Relaxed structures from a DFT study of the N-terminated rock-salt TaN(111) / MnP-type NiSi(010) junction

They can include metastable forms and reference structures, such as a clean host or a free molecule. Learned potentials proposed many of the starting structures, and made any amorphous part.

The stack (N40Ni40Si40Ta40), relaxed in r2SCAN under constraints:
160
Lattice="5.4775 0 0 0 15.4389 0 0 0 34" pbc="T T F"
Ta 3.526 0 6.5
Ta 0.788 1.544 6.5
Ta 3.526 3.088 6.5
Ta 0.788 4.632 6.5
Ta 3.526 6.176 6.5
Ta 0.788 7.719 6.5
Ta 3.526 9.263 6.5
Ta 0.788 10.807 6.5
Ta 3.526 12.351 6.5
Ta 0.788 13.895 6.5
N 1.716 0 7.76
N 4.455 1.544 7.76
N 1.716 3.088 7.76
N 4.455 4.632 7.76
N 1.716 6.176 7.76
N 4.455 7.719 7.76
N 1.716 9.263 7.76
N 4.455 10.807 7.76
N 1.716 12.351 7.76
N 4.455 13.895 7.76
Ta 5.384 0 9.019
Ta 2.645 1.544 9.019
Ta 5.384 3.088 9.019
Ta 2.645 4.632 9.019
Ta 5.384 6.176 9.019
Ta 2.645 7.719 9.019
Ta 5.384 9.263 9.019
Ta 2.645 10.807 9.019
Ta 5.384 12.351 9.019
Ta 2.645 13.895 9.019
N 3.573 0 10.279
N 0.835 1.544 10.279
N 3.573 3.088 10.279
N 0.835 4.632 10.279
N 3.573 6.176 10.279
N 0.835 7.719 10.279
N 3.573 9.263 10.279
N 0.835 10.807 10.279
N 3.573 12.351 10.279
N 0.835 13.895 10.279
Ta 1.763 0 11.539
Ta 4.502 1.544 11.539
Ta 1.763 3.088 11.539
Ta 4.502 4.632 11.539
Ta 1.763 6.176 11.539
Ta 4.502 7.719 11.539
Ta 1.763 9.263 11.539
Ta 4.502 10.807 11.539
Ta 1.763 12.351 11.539
Ta 4.502 13.895 11.539
N 5.431 0 12.799
N 2.692 1.544 12.799
N 5.431 3.088 12.799
N 2.692 4.632 12.799
N 5.431 6.176 12.799
N 2.692 7.719 12.799
N 5.431 9.263 12.799
N 2.692 10.807 12.799
N 5.431 12.351 12.799
N 2.692 13.895 12.799
Ta 0.908 4.65 13.974
Ta 3.622 6.108 14.024
Ta 0.947 13.929 14.027
Ta 0.824 1.553 14.118
Ta 3.608 3.152 14.073
Ta 3.628 9.271 14.073
Ta 3.623 15.361 14.093
Ta 0.747 7.726 14.204
Ta 3.629 12.509 14.247
Ta 0.843 10.826 14.259
N 1.787 3.09 15.024
N 1.787 6.194 15.006
N 4.534 10.827 15.05
N 1.785 0.051 15.11
N 1.765 9.264 15.133
N 1.827 12.344 15.058
N 4.45 1.577 15.226
N 4.646 4.601 15.215
N 4.441 7.645 15.281
N 4.679 13.98 15.378
Ni 1.518 0.718 16.898
Si 3.707 1.721 16.855
Ni 2.094 3.426 16.887
Si 5.402 4.52 16.857
Ni 1.589 6.218 16.913
Si 3.769 7.249 16.891
Ni 2.17 8.842 16.951
Si 5.439 14.386 16.951
Si 0.872 2.437 18.43
Ni 4.203 3.352 18.426
Si 2.762 5.085 18.412
Ni 4.917 6.066 18.439
Ni 4.917 0.691 18.467
Si 0.887 7.815 18.463
Si 2.751 10.36 18.452
Si 0.876 12.788 18.475
Si 2.727 15.311 18.526
Ni 4.186 8.587 18.633
Ni 4.899 11.074 18.661
Ni 4.198 13.646 18.734
Si 3.662 1.752 20.128
Ni 2.146 3.463 20.109
Si 5.451 4.354 20.1
Ni 1.486 6.055 20.106
Ni 1.482 0.915 20.194
Si 3.649 6.92 20.162
Ni 2.146 8.626 20.228
Si 0.008 9.503 20.214
Ni 1.5 11.191 20.178
Si 3.642 12.032 20.207
Ni 2.134 13.755 20.168
Si 0.026 14.638 20.23
Ni 4.902 0.828 21.845
Si 0.923 2.536 21.824
Ni 4.219 3.384 21.809
Si 2.702 5.077 21.806
Ni 4.891 5.935 21.833
Si 0.908 7.628 21.843
Ni 4.204 13.676 21.839
Si 2.724 15.379 21.846
Ni 4.215 8.515 21.856
Si 2.726 10.228 21.852
Ni 4.912 11.099 21.871
Si 0.921 12.799 21.855
Ni 1.476 0.895 23.518
Si 3.658 1.771 23.518
Ni 2.161 3.469 23.518
Si 5.457 4.344 23.518
Ni 1.476 6.042 23.518
Si 3.658 6.917 23.518
Ni 2.161 8.615 23.518
Si 5.457 9.49 23.518
Ni 1.476 11.188 23.518
Si 3.658 12.064 23.518
Ni 2.161 13.761 23.518
Si 5.457 14.637 23.518
Ni 4.9 0.813 25.2
Si 0.919 2.511 25.2
Ni 4.215 3.386 25.2
Si 2.718 5.084 25.2
Ni 4.9 5.959 25.2
Si 0.919 7.657 25.2
Ni 4.215 8.533 25.2
Si 2.718 10.23 25.2
Ni 4.9 11.106 25.2
Si 0.919 12.803 25.2
Ni 4.215 13.679 25.2
Si 2.718 15.376 25.2
Ni 1.476 0.895 26.882
Si 3.658 1.771 26.882
Ni 2.161 3.469 26.882
Si 5.457 4.344 26.882
Ni 1.476 6.042 26.882
Si 3.658 6.917 26.882
Ni 2.161 8.615 26.882
Si 5.457 9.49 26.882
Ni 1.476 11.188 26.882
Si 3.658 12.064 26.882
Ni 2.161 13.761 26.882
Si 5.457 14.637 26.882
